crystal; symmetry; system; method; remark; result
Cr2Pd3Pt5; Pm; no spin; LDA; -; D(E) averaged from about 0.2 eV below to about 0.2 eV above E_F 1.178 states/eV per atom
CuAg2Se; C2/m; -; LDA+U; -; D(E) averaged from about 0.2 eV below to about 0.2 eV above E_F 0.249 states/eV per atom
trigonal In2Ga7; P-31m; -; WC; doubtful; D(E) averaged from about 0.2 eV below to about 0.2 eV above E_F 0.333 states/eV per atom
rhombohedral Zr2Mo2CrC5; R3m; uniaxial strain ε = +1% along [0001]; HSE06; -; "D(E) averaged from about 0.2 eV below to about 0.2 eV above E_F 0.165 states/eV per atom; spin polarisation near the Fermi level -8.17 %; maximum local spin moment 2.491 μ_B"